Calculated properties

1. (101) surface of α-cristobalite SiO₂ with 4.9 Q³ silanols/nm², band of the O-H stretch of hydrogen-bonded OH bonded to Si (one mode per cell) at the reacting site before the step O-MoCl4* + BEt3 → O-MoEtCl3* + BEt2Cl (earlier: MoCl5 binds at O-H and loses Cl as HCl), 1.6 nm² cell: rev-vdW-DF2 mean length of the stretching bonds 0.981 Å
2. OH/H-terminated Ge(100)-(2×1) (one of each per dimer, all OH on the same side of the dimer row), band of the C-C stretch of CH3 bonded to C (mixed with the N-C stretch of CH3 bonded to N; N-C stretch of CH2 bonded to C and N; the 2nd highest in wavenumber of 3 such; one mode per cell) at the reacting site after the step O-H* + Hf(NEtMe)4 → O-Hf(NEtMe)3* + HNEtMe, 1.3 nm² cell: DFT-PBEsol (remark: the product may have lower forms) mean length of the stretching bonds 1.523 Å